r²SCAN+U predicts that Li₃FeCr₃O₈ (C2/m, #12) has a formation energy of -2.18 eV/atom.
r²SCAN gives Sr5Fe6O8N4 (C2) a formation energy of -1.64 eV/atom.
GGA-PBE predicts that Hg₃TeI₄ (R3m, #160) has a formation energy of -0.22 eV/atom.
r²SCAN+rVV10 predicts that SmBi₃ (Im3̄m, #229) has a formation energy of -0.37 eV/atom.
r²SCAN gives ScNb₅Mn₆Ga (R3m, #160) a formation energy of -0.11 eV/atom.
r²SCAN+rVV10 predicts that Ti₂Be₂CN₂ (R3̄m, #166) has a formation energy of -1.28 eV/atom.
r²SCAN predicts that KSr₄B₃N₆ (Im3̄m, #229) has a formation energy of -1.16 eV/atom.
r²SCAN predicts that CsSr2ReO6 (C2/m) has a formation energy of -2.48 eV/atom.
HSE06 predicts that Ba2CrOsO6 (P-6m2) has a formation energy of -2.21 eV/atom.
r²SCAN gives MgAl₂S₄ (P3̄m1, #164) a formation energy of -1.37 eV/atom.
r²SCAN+rVV10 gives NaIn5Se8 (F-43m) a formation energy of -0.74 eV/atom.
As measured, Mn3Si (cubic, Fm-3m) has a formation enthalpy of -110.5 kJ/mol (298 K). GGA-PBE predicts that Mn₃Si (Pm3̄n, #223) (non-spin-polarized) has a formation energy of -0.21 eV/atom.
r²SCAN gives K₂NaVO₄ (C2/m, #12) a formation energy of -2.38 eV/atom.
r²SCAN gives La₂SiN₃H (Immm, #71) a formation energy of -1.21 eV/atom.
r²SCAN gives NaLaCo₂O₆ (P2₁, #4) a formation energy of -1.83 eV/atom.
r²SCAN+rVV10 predicts that NaH₂AsO₄ (P2₁/c, #14) has a formation energy of -1.38 eV/atom.